Relaxed structures from a DFT study of an O vacancy near the interface of SiO2 on the polar faces of GaN

They can include metastable forms and reference structures, such as a clean host or a free molecule. Learned potentials proposed many of the starting structures, and made any amorphous part.

A reaction's end (Ga79H8N75O72Si33), relaxed in r2SCAN:
267
Lattice="11.4786 0 0 -0.4415 11.4701 0 0.483 -0.349 25.1699" pbc="T T T"
N 2.331 8.868 0.445
N 8.438 7.248 0.498
N 4.591 11.157 0.633
N 9.383 4.223 0.691
N 6.249 4.917 0.743
N 3.217 5.765 0.705
N 0.118 6.527 0.691
N 5.393 8.047 0.67
N 1.893 0.492 0.816
N 1.01 3.499 0.833
N 10.719 9.601 0.791
N 7.714 10.386 0.835
N 10.31 1.217 0.886
N 7.2 1.959 0.895
N 4.115 2.756 0.988
Ga 10.251 7.775 1.235
Ga 4.056 9.378 1.233
Ga 11.128 4.781 1.342
Ga 8.014 5.47 1.263
Ga 1.884 7.114 1.253
Ga 7.181 8.581 1.322
Ga 1.055 10.101 1.273
Ga 6.761 0.151 1.4
Ga 3.711 0.918 1.375
Ga 8.982 2.468 1.426
Ga 2.76 4.03 1.437
Ga 4.991 6.235 1.365
Ga 0.564 1.728 1.478
Ga 5.885 3.221 1.528
Ga 9.458 10.916 1.475
N 1.895 7.07 3.244
N 10.247 7.803 3.226
N 4.095 9.345 3.232
N 3.674 0.915 3.342
N 11.146 4.751 3.304
N 8.057 5.522 3.251
N 4.983 6.282 3.307
N 7.183 8.562 3.273
N 1.021 10.096 3.256
N 6.753 0.148 3.352
N 0.582 1.702 3.402
N 8.953 2.463 3.379
N 5.869 3.217 3.44
N 2.763 4.004 3.368
N 9.417 10.868 3.401
Ga 3.211 5.798 3.946
Ga 0.118 6.549 3.894
Ga 8.505 7.288 3.928
Ga 5.41 8.073 3.927
Ga 2.343 8.841 3.921
Ga 10.746 9.566 3.931
Ga 1.904 0.396 3.959
Ga 10.288 1.192 4.014
Ga 7.193 1.928 4.011
Ga 4.082 2.707 4.003
Ga 0.995 3.498 3.988
Ga 9.376 4.266 3.954
Ga 6.314 5.024 3.979
Ga 7.637 10.338 3.968
Ga 4.544 11.103 3.967
N 1.892 0.395 5.914
N 7.175 1.93 5.946
N 0.995 3.476 5.922
N 9.37 4.259 5.907
N 6.303 5.018 5.926
N 3.227 5.778 5.893
N 0.124 6.537 5.869
N 8.504 7.292 5.894
N 5.425 8.063 5.898
N 2.348 8.844 5.888
N 10.747 9.571 5.889
N 7.636 10.336 5.924
N 4.545 11.105 5.929
N 10.285 1.176 5.962
N 4.076 2.708 5.953
Ga 8.941 2.465 6.536
Ga 11.147 4.746 6.526
Ga 1.904 7.053 6.501
Ga 10.27 7.805 6.531
Ga 9.415 10.831 6.542
Ga 6.756 0.142 6.57
Ga 3.649 0.907 6.556
Ga 0.593 1.685 6.562
Ga 5.858 3.23 6.556
Ga 2.748 4.008 6.554
Ga 8.054 5.523 6.588
Ga 4.982 6.285 6.573
Ga 7.188 8.56 6.57
Ga 4.109 9.323 6.572
Ga 1.014 10.093 6.571
N 1.928 7.05 8.431
N 6.765 0.14 8.527
N 3.642 0.905 8.509
N 0.607 1.671 8.521
N 8.922 2.455 8.464
N 5.845 3.231 8.504
N 2.719 4.014 8.496
N 11.141 4.719 8.471
N 4.988 6.276 8.537
N 10.262 7.802 8.488
N 7.197 8.56 8.537
N 4.126 9.318 8.548
N 9.434 10.814 8.494
N 8.033 5.512 8.554
N 1.016 10.095 8.551
Ga 10.269 1.175 9.017
Ga 0.158 6.524 9
Ga 7.165 1.949 9.135
Ga 4.05 2.731 9.067
Ga 9.373 4.222 9.128
Ga 2.334 8.799 9.145
Ga 4.545 11.134 9.128
Ga 1.908 0.398 9.23
Ga 0.976 3.463 9.182
Ga 6.264 4.986 9.24
Ga 3.213 5.776 9.178
Ga 8.512 7.286 9.199
Ga 5.459 8.03 9.208
Ga 10.748 9.545 9.208
Ga 7.674 10.343 9.172
N 10.234 1.18 10.896
N 0.222 6.518 10.867
N 3.989 2.756 10.953
N 7.125 1.95 11.086
N 9.356 4.2 11.067
N 3.225 5.764 11.103
N 2.372 8.797 11.096
N 7.739 10.363 11.122
N 4.535 11.148 11.111
N 0.901 3.428 11.206
N 8.509 7.265 11.18
N 5.484 8.047 11.231
N 10.792 9.482 11.25
N 1.929 0.402 11.293
N 6.215 4.951 11.253
Ga 4.128 9.338 11.485
Ga 11.105 4.837 11.604
Ga 6.798 0.154 11.712
Ga 0.436 1.572 11.7
Ga 8.921 2.411 11.671
Ga 5.72 3.113 11.731
Ga 10.349 7.592 11.67
Ga 9.537 10.902 11.683
Ga 3.75 1.044 11.75
Ga 2.718 3.997 11.793
Ga 8.017 5.443 11.769
Ga 1.892 6.996 11.788
Ga 7.27 8.613 11.893
Ga 1.095 10.029 11.932
Ga 4.914 6.262 11.961
O 10.633 6.018 13.062
O 10.949 0.304 13.191
O 4.878 2.008 13.211
H 2.731 3.927 13.316
H 1.674 6.928 13.295
O 8.929 1.971 13.432
O 6.634 -0.181 13.452
O 8.18 5.281 13.558
O 7.396 8.922 13.69
O 1.468 9.753 13.679
O 4.81 6.349 13.789
Si 9.601 5.554 14.245
Si 9.813 0.906 14.257
Si 7.062 10.34 14.415
Si 4.953 2.381 14.819
O 8.487 11.104 14.76
O 6.06 3.59 14.873
O 3.172 8.052 14.907
O 10.122 4.226 14.981
Si 2.381 9.463 14.963
O 3.533 10.617 15.003
Si 3.932 6.64 15.116
O 3.499 2.881 15.319
O 2.809 5.458 15.293
O 9.618 6.807 15.273
O 10.574 1.653 15.47
O 0.969 3.478 15.674
O 6.096 10.215 15.726
O 5.409 1.165 15.777
Si 10.882 3.177 15.942
Si 2.483 3.997 15.908
O 7.371 5.803 16.031
Si 4.728 11.041 16.021
Si 6.78 4.273 16.16
O 1.53 9.502 16.325
Si 8.517 6.912 16.439
O 4.774 6.736 16.542
O 7.906 3.256 16.704
O 8.188 8.49 16.663
O 10.513 9.827 16.91
O 5.623 4.394 17.296
O 10.345 3.304 17.485
O 2.627 4.095 17.489
Si 9.019 9.609 17.511
O 4.239 10.723 17.533
Si 0.517 9.57 17.555
O 8.105 10.934 17.702
Si 5.268 5.882 17.855
O 9.121 6.434 17.864
Si 8.811 3.16 18.055
O 0.58 8.181 18.409
O 0.946 10.8 18.541
O 6.606 6.383 18.676
O 8.531 1.781 18.835
Si 2.735 4.818 18.907
O 4.068 5.753 18.928
Si 7.992 0.269 19.015
O 9.347 9.143 19.034
O 8.36 4.328 19.098
Si 8.142 5.937 19.061
Si 4.416 11.204 19.075
O 6.405 0.182 19.198
O 1.45 5.758 19.195
O 3.988 1.093 19.281
Si 1.024 7.248 19.662
O 2.844 3.584 19.921
Si 1.21 -0.214 20.097
O 3.975 9.991 20.095
Si 3.15 2.051 20.292
O 1.705 1.297 20.403
O 2.334 7.887 20.375
Si 9.431 10.076 20.367
O 8.147 11.048 20.363
O 8.607 6.597 20.456
O 10.686 11.085 20.456
O 11.244 7.078 20.693
H 5.152 7.146 20.919
H 5.517 7.768 21.099
Si 2.865 9.257 21.091
O 1.595 10.278 21.076
Si 9.773 7.343 21.304
O 9.502 8.931 21.49
O 4.06 2.25 21.61
O 5.255 0.05 22.41
Si 4.844 1.546 22.814
O 9.636 6.777 22.842
O 1.193 7.699 23.443
O 5.534 9.002 23.404
O 4.922 4.503 23.507
O 11.066 4.639 23.529
O 2.313 5.044 23.55
O 6.096 2.273 23.551
O 9.794 2.267 23.605
O 8.37 4.465 23.633
O 6.922 6.595 23.632
Si 2.448 8.707 23.557
O 1.105 1.121 23.679
O 7.757 -0.234 23.789
O 4.216 6.941 23.752
O 8.217 8.66 23.806
O 1.964 10.259 23.781
Ga 5.568 10.744 23.838
O 9.881 10.661 23.801
O 3.664 1.251 23.95
Ga 0.771 5.958 23.898
Si 8.483 7.074 23.934
Si 9.801 3.809 24.035
Ga 6.612 4.04 23.965
Ga 10.843 0.903 24.084
Si 3.758 5.394 24.082
Si 5.685 7.593 24.074
Si 2.367 0.332 24.229
Si 8.417 10.187 24.233
H 11.14 9.358 24.943
H 7.644 1.58 25.038
H 1.516 3.114 24.978
H 4.651 2.42 25.142

A reaction's end (Ga79H8N75O72Si33), relaxed in r2SCAN:
267
Lattice="11.4786 0 0 -0.4415 11.4701 0 0.483 -0.349 25.1699" pbc="T T T"
N 2.293 8.89 0.425
N 8.462 7.233 0.514
N 5.418 8.071 0.643
N 4.65 11.158 0.607
N 9.389 4.219 0.696
N 6.253 4.922 0.738
N 3.234 5.796 0.674
N 0.122 6.519 0.691
N 1.901 0.481 0.815
N 1.023 3.508 0.835
N 10.716 9.595 0.827
N 7.747 10.394 0.841
N 10.328 1.225 0.906
N 7.214 1.965 0.9
N 4.116 2.76 0.943
Ga 1.883 7.123 1.238
Ga 4.065 9.387 1.203
Ga 3.735 0.915 1.328
Ga 11.134 4.779 1.348
Ga 8.02 5.464 1.269
Ga 5.005 6.257 1.345
Ga 10.261 7.768 1.251
Ga 7.205 8.59 1.317
Ga 1.042 10.107 1.305
Ga 6.79 0.153 1.407
Ga 8.993 2.47 1.44
Ga 2.777 4.05 1.405
Ga 0.585 1.737 1.488
Ga 5.886 3.222 1.515
Ga 9.478 10.925 1.503
N 1.903 7.076 3.233
N 10.257 7.803 3.24
N 4.1 9.349 3.21
N 3.687 0.919 3.313
N 2.777 4.013 3.344
N 11.154 4.754 3.308
N 8.065 5.523 3.254
N 4.993 6.292 3.291
N 7.196 8.568 3.27
N 1.028 10.101 3.274
N 6.768 0.152 3.356
N 0.596 1.707 3.409
N 8.963 2.467 3.391
N 5.876 3.221 3.429
N 9.429 10.875 3.422
Ga 3.222 5.804 3.932
Ga 0.129 6.551 3.896
Ga 8.512 7.289 3.931
Ga 5.419 8.082 3.915
Ga 2.355 8.843 3.918
Ga 10.754 9.566 3.945
Ga 1.923 0.403 3.957
Ga 10.302 1.2 4.024
Ga 7.2 1.934 4.011
Ga 4.088 2.709 3.986
Ga 1.012 3.506 3.982
Ga 9.385 4.27 3.961
Ga 6.318 5.029 3.971
Ga 7.647 10.341 3.976
Ga 4.552 11.109 3.951
N 1.903 0.4 5.913
N 7.181 1.936 5.946
N 4.083 2.712 5.94
N 1.005 3.482 5.918
N 9.378 4.264 5.913
N 6.309 5.022 5.92
N 3.235 5.783 5.883
N 0.133 6.54 5.871
N 8.51 7.296 5.896
N 5.432 8.069 5.889
N 2.357 8.846 5.885
N 10.755 9.574 5.9
N 7.643 10.34 5.929
N 4.552 11.109 5.918
N 10.295 1.182 5.97
Ga 8.947 2.47 6.539
Ga 2.758 4.013 6.548
Ga 11.156 4.75 6.526
Ga 1.912 7.056 6.498
Ga 10.276 7.806 6.534
Ga 9.423 10.836 6.547
Ga 6.761 0.146 6.567
Ga 3.659 0.912 6.551
Ga 0.604 1.691 6.562
Ga 5.862 3.235 6.552
Ga 8.058 5.527 6.588
Ga 4.989 6.291 6.566
Ga 7.193 8.563 6.571
Ga 4.118 9.329 6.567
Ga 1.024 10.098 6.57
N 1.932 7.053 8.429
N 6.769 0.145 8.525
N 3.649 0.91 8.505
N 0.613 1.676 8.522
N 8.926 2.459 8.467
N 5.849 3.235 8.501
N 2.726 4.018 8.491
N 11.146 4.723 8.472
N 4.994 6.28 8.532
N 10.266 7.804 8.49
N 7.202 8.564 8.538
N 4.132 9.322 8.543
N 1.022 10.1 8.55
N 9.439 10.818 8.499
N 8.037 5.516 8.556
Ga 10.274 1.18 9.019
Ga 0.164 6.528 9.002
Ga 7.168 1.953 9.134
Ga 4.055 2.735 9.065
Ga 9.378 4.226 9.13
Ga 2.34 8.802 9.141
Ga 4.55 11.138 9.126
Ga 1.915 0.402 9.226
Ga 0.983 3.469 9.18
Ga 6.267 4.99 9.238
Ga 3.219 5.78 9.175
Ga 8.516 7.29 9.201
Ga 5.464 8.033 9.207
Ga 10.752 9.549 9.207
Ga 7.678 10.348 9.173
N 10.238 1.184 10.899
N 0.224 6.521 10.87
N 3.991 2.76 10.951
N 7.126 1.953 11.087
N 9.359 4.202 11.069
N 3.229 5.768 11.098
N 2.375 8.8 11.092
N 7.741 10.367 11.124
N 4.537 11.152 11.108
N 0.907 3.434 11.205
N 8.511 7.269 11.183
N 5.486 8.05 11.231
N 10.794 9.486 11.246
N 1.932 0.405 11.293
N 6.217 4.955 11.253
Ga 4.13 9.342 11.483
Ga 11.107 4.84 11.607
Ga 6.799 0.158 11.715
Ga 0.442 1.578 11.691
Ga 8.923 2.413 11.673
Ga 5.721 3.117 11.73
Ga 10.351 7.596 11.67
Ga 9.539 10.904 11.686
Ga 3.753 1.047 11.75
Ga 2.723 4.003 11.792
Ga 8.019 5.446 11.769
Ga 1.896 6.999 11.787
Ga 7.27 8.617 11.896
Ga 1.095 10.03 11.924
Ga 4.914 6.265 11.963
O 10.634 6.014 13.07
O 10.933 0.289 13.198
O 4.872 2.007 13.211
H 2.736 3.942 13.316
H 1.682 6.925 13.294
O 8.921 1.967 13.433
O 6.619 -0.183 13.452
O 8.177 5.281 13.558
O 7.384 8.925 13.694
O 1.463 9.742 13.669
O 4.793 6.348 13.792
Si 9.597 5.552 14.249
Si 9.801 0.901 14.261
Si 7.045 10.341 14.42
Si 4.938 2.377 14.821
O 8.465 11.109 14.774
O 6.043 3.586 14.882
O 3.157 8.047 14.923
O 10.108 4.223 14.992
Si 2.366 9.458 14.959
O 3.515 10.614 15.005
Si 3.924 6.638 15.125
O 3.481 2.873 15.315
O 2.806 5.453 15.32
O 9.608 6.803 15.279
O 10.568 1.65 15.471
O 0.955 3.483 15.694
O 6.074 10.214 15.729
O 5.391 1.161 15.781
Si 2.475 3.988 15.923
Si 10.869 3.172 15.952
O 7.364 5.788 16.037
Si 4.706 11.038 16.026
Si 6.766 4.262 16.171
O 1.498 9.506 16.31
Si 8.504 6.902 16.443
O 4.776 6.738 16.545
O 7.886 3.237 16.715
O 8.157 8.477 16.663
O 10.476 9.818 16.896
O 5.613 4.394 17.309
O 10.326 3.29 17.494
O 2.633 4.061 17.507
Si 0.483 9.573 17.535
Si 8.986 9.6 17.507
O 4.207 10.726 17.538
O 8.074 10.925 17.706
Si 5.26 5.886 17.862
O 9.107 6.429 17.87
Si 8.792 3.146 18.066
O 0.562 8.187 18.394
O 0.9 10.816 18.51
O 6.593 6.386 18.692
O 8.512 1.768 18.851
Si 2.733 4.815 18.912
O 4.054 5.762 18.927
Si 7.961 0.258 19.021
O 9.32 9.13 19.027
Si 4.825 -0.261 19.081
O 8.342 4.321 19.101
Si 8.128 5.931 19.069
O 6.373 0.185 19.194
O 1.443 5.757 19.169
O 3.957 1.097 19.296
Si 1.002 7.241 19.638
O 2.851 3.601 19.951
Si 1.151 -0.183 20.057
O 3.928 9.997 20.103
Si 3.112 2.055 20.303
O 1.648 1.326 20.365
O 2.294 7.895 20.373
Si 9.399 10.062 20.359
O 8.1 11.016 20.366
O 10.631 11.104 20.421
O 8.592 6.589 20.465
O 11.226 7.055 20.663
O 1.537 10.313 21.043
Si 2.787 9.279 21.073
Si 9.771 7.327 21.301
O 9.512 8.92 21.482
O 3.986 2.199 21.654
O 5.441 0.082 22.319
Si 4.856 1.493 22.797
O 9.669 6.741 22.832
O 5.795 8.999 23.298
O 1.074 7.683 23.434
O 4.947 4.558 23.467
O 11.085 4.589 23.534
O 2.344 5.12 23.512
H 3.854 9.854 23.468
O 9.771 2.246 23.618
O 6.034 2.284 23.59
O 8.375 4.44 23.628
O 6.99 6.596 23.638
Si 2.242 8.773 23.575
O 1.125 1.271 23.735
O 4.283 7.002 23.721
O 7.899 -0.199 23.776
O 8.36 8.658 23.835
O 1.532 10.248 23.791
Ga 5.732 10.75 23.762
O 9.985 10.664 23.826
O 3.703 1.017 23.906
Ga 0.758 5.93 23.899
Si 8.544 7.067 23.946
Si 9.8 3.788 24.042
Ga 6.61 4.053 23.96
Si 3.792 5.463 24.045
Si 5.76 7.618 24.037
Ga 10.866 0.926 24.101
Si 2.29 0.309 24.229
H 3.778 10.162 24.155
Si 8.518 10.189 24.247
H 7.679 1.583 25.044
H 1.503 3.096 24.982
H 11.15 9.372 24.981
H 4.699 2.435 25.098

A reaction's end (Ga79H8N75O72Si33), relaxed in r2SCAN:
267
Lattice="11.4786 0 0 -0.4415 11.4701 0 0.483 -0.349 25.1699" pbc="T T T"
N 8.45 7.19 0.511
N 2.209 8.771 0.606
N 4.545 11.062 0.633
N 9.336 4.142 0.715
N 5.389 7.972 0.711
N 1.867 0.406 0.835
N 6.211 4.852 0.753
N 3.162 5.696 0.782
N 0.066 6.423 0.803
N 10.286 1.157 0.919
N 7.157 1.885 0.908
N 0.978 3.426 0.867
N 10.675 9.549 0.883
N 7.684 10.325 0.862
N 4.077 2.678 1.003
Ga 7.98 5.41 1.265
Ga 10.227 7.711 1.301
Ga 7.172 8.516 1.347
Ga 4.03 9.293 1.252
Ga 6.713 0.076 1.405
Ga 3.687 0.84 1.387
Ga 8.938 2.393 1.447
Ga 11.074 4.681 1.4
Ga 4.957 6.164 1.393
Ga 1.818 6.988 1.372
Ga 0.981 10.07 1.421
Ga 0.544 1.655 1.503
Ga 5.848 3.156 1.54
Ga 2.729 3.948 1.484
Ga 9.411 10.867 1.52
N 8.029 5.472 3.263
N 4.953 6.226 3.335
N 1.86 7.005 3.329
N 10.22 7.751 3.287
N 7.16 8.508 3.299
N 4.059 9.282 3.251
N 6.716 0.09 3.364
N 3.645 0.857 3.361
N 0.557 1.645 3.428
N 8.919 2.406 3.4
N 2.734 3.942 3.409
N 11.111 4.684 3.354
N 0.986 10.051 3.35
N 9.382 10.821 3.443
N 5.839 3.163 3.454
Ga 0.078 6.485 3.948
Ga 5.385 8.018 3.946
Ga 1.881 0.358 4.01
Ga 10.26 1.146 4.041
Ga 7.16 1.871 4.025
Ga 4.058 2.648 4.027
Ga 0.965 3.439 4.024
Ga 9.336 4.21 3.98
Ga 6.288 4.971 3.994
Ga 3.19 5.734 3.988
Ga 8.474 7.232 3.96
Ga 2.319 8.785 3.971
Ga 10.701 9.516 3.989
Ga 7.602 10.288 3.993
Ga 4.513 11.045 3.985
N 9.345 4.222 5.929
N 6.283 4.981 5.941
N 3.209 5.737 5.927
N 0.099 6.496 5.914
N 8.48 7.253 5.921
N 5.402 8.026 5.916
N 2.328 8.807 5.927
N 10.722 9.535 5.934
N 7.611 10.3 5.946
N 4.522 11.065 5.946
N 1.871 0.361 5.954
N 10.265 1.142 5.986
N 7.151 1.891 5.961
N 4.055 2.669 5.975
N 0.972 3.437 5.952
Ga 1.886 7.014 6.529
Ga 6.732 0.106 6.586
Ga 3.632 0.869 6.579
Ga 0.57 1.651 6.594
Ga 8.917 2.431 6.553
Ga 5.838 3.196 6.57
Ga 2.726 3.97 6.577
Ga 11.121 4.705 6.555
Ga 8.031 5.486 6.609
Ga 4.965 6.249 6.595
Ga 10.244 7.768 6.562
Ga 7.164 8.523 6.589
Ga 4.092 9.287 6.598
Ga 0.993 10.058 6.604
Ga 9.391 10.8 6.566
N 6.75 0.121 8.54
N 3.629 0.882 8.526
N 0.591 1.652 8.545
N 8.909 2.44 8.478
N 5.831 3.215 8.515
N 2.699 3.997 8.513
N 11.126 4.697 8.496
N 1.92 7.031 8.453
N 10.248 7.782 8.512
N 9.421 10.796 8.511
N 8.02 5.491 8.57
N 4.976 6.258 8.556
N 7.183 8.538 8.551
N 4.114 9.299 8.569
N 1.002 10.074 8.578
Ga 10.252 1.158 9.034
Ga 0.149 6.505 9.011
Ga 7.154 1.934 9.138
Ga 4.033 2.714 9.065
Ga 9.358 4.206 9.149
Ga 4.533 11.115 9.143
Ga 1.892 0.381 9.247
Ga 0.962 3.443 9.209
Ga 3.202 5.756 9.198
Ga 8.499 7.266 9.214
Ga 5.447 8.013 9.228
Ga 2.324 8.779 9.167
Ga 10.732 9.528 9.225
Ga 7.662 10.323 9.176
Ga 6.254 4.973 9.253
N 10.223 1.179 10.907
N 3.973 2.759 10.943
N 0.228 6.52 10.871
N 7.124 1.956 11.082
N 9.351 4.204 11.088
N 3.223 5.759 11.121
N 2.37 8.795 11.117
N 7.737 10.358 11.118
N 4.53 11.148 11.127
N 0.892 3.424 11.23
N 8.506 7.26 11.184
N 5.481 8.05 11.246
N 1.921 0.403 11.293
N 6.215 4.959 11.263
N 10.782 9.484 11.265
Ga 4.124 9.339 11.513
Ga 11.103 4.844 11.611
Ga 6.8 0.159 11.69
Ga 3.738 1.048 11.728
Ga 0.424 1.568 11.735
Ga 8.916 2.414 11.679
Ga 5.715 3.127 11.708
Ga 10.347 7.591 11.681
Ga 9.532 10.905 11.687
Ga 2.712 3.992 11.809
Ga 8.014 5.447 11.791
Ga 1.889 6.993 11.806
Ga 7.275 8.609 11.888
Ga 1.087 10.034 11.929
Ga 4.91 6.267 11.972
O 10.636 6.079 13.044
O 11.007 0.372 13.189
O 4.906 2.124 13.18
H 2.725 3.929 13.335
H 1.681 6.925 13.315
O 6.703 -0.168 13.431
O 8.956 2.007 13.447
O 8.201 5.33 13.584
O 7.47 8.929 13.678
O 1.428 9.777 13.68
O 4.816 6.401 13.796
Si 9.634 5.605 14.243
Si 9.863 0.957 14.259
Si 7.143 10.353 14.385
O 8.566 11.119 14.723
Si 5.021 2.533 14.766
O 6.09 3.766 14.827
O 3.62 10.694 14.751
O 10.215 4.265 14.904
O 3.193 8.132 14.884
Si 2.435 9.561 14.903
Si 3.95 6.722 15.124
O 2.843 5.531 15.347
O 9.682 6.844 15.282
O 3.585 2.966 15.364
O 10.61 1.71 15.48
O 5.588 1.278 15.581
O 1.042 3.51 15.669
O 6.144 10.26 15.674
Si 4.804 11.175 15.773
Si 10.948 3.242 15.912
Si 2.538 4.059 15.949
O 7.379 5.963 16.017
Si 6.808 4.427 16.125
O 1.668 9.697 16.309
Si 8.563 7.026 16.421
O 4.799 6.86 16.538
O 7.954 3.418 16.648
O 8.272 8.613 16.61
O 10.598 9.938 16.777
O 4.185 11.054 17.242
O 5.655 4.518 17.271
O 10.399 3.453 17.437
Si 9.125 9.738 17.428
O 2.637 4.141 17.54
Si 0.573 9.654 17.472
O 8.22 11.068 17.589
Si 5.287 5.999 17.847
O 9.134 6.558 17.859
Si 8.864 3.304 17.996
O 0.565 8.199 18.215
O 0.938 10.822 18.547
O 6.614 6.497 18.684
Si 4.909 0.044 18.752
O 8.641 1.909 18.751
O 6.477 0.387 18.933
Si 8.076 0.406 18.88
Si 2.756 4.923 18.932
O 4.077 5.872 18.906
Si 8.152 6.045 19.044
O 9.481 9.304 18.958
O 4.067 1.384 19.111
O 8.383 4.438 19.059
O 1.461 5.857 19.201
Si 1.011 7.375 19.544
O 4.016 10.214 19.585
O 2.915 3.743 20.009
Si 1.279 -0.119 20.085
O 2.307 8.128 20.146
Si 3.189 2.171 20.235
O 8.205 11.176 20.239
O 1.732 1.427 20.252
Si 9.479 10.184 20.329
O 8.624 6.684 20.439
O 11.254 7.265 20.621
O 10.785 11.116 20.553
Si 3.062 9.479 20.659
O 1.846 10.505 21.025
Si 9.783 7.443 21.279
O 9.429 9.019 21.443
O 4.055 2.163 21.594
H 3.91 9.102 21.756
O 5.259 -0.048 22.37
Si 4.843 1.445 22.79
O 9.668 6.797 22.796
H 3.153 8.129 23.087
O 5.553 8.879 23.436
O 6.136 2.14 23.498
O 9.799 2.182 23.62
O 8.314 4.331 23.639
O 10.998 4.587 23.568
O 2.249 5.151 23.592
O 1.111 1.035 23.696
O 4.743 4.155 23.7
O 7.008 6.512 23.657
O 7.722 -0.309 23.813
O 4.434 6.659 23.787
O 0.785 7.743 23.77
O 8.228 8.614 23.825
O 1.954 10.148 23.782
Ga 5.538 10.631 23.809
O 9.871 10.601 23.849
O 3.676 1.118 23.945
Si 8.542 7.043 23.933
Ga 6.548 3.909 23.976
Ga 0.65 5.917 24.003
Si 2.159 8.554 24.017
Ga 10.85 0.833 24.116
Si 9.751 3.717 24.057
Si 5.759 7.481 24.11
Si 2.364 0.224 24.236
Si 3.72 5.272 24.16
Si 8.401 10.138 24.261
H 1.478 3.043 25.013
H 11.107 9.281 25.032
H 7.601 1.503 25.05
H 4.579 2.371 25.156
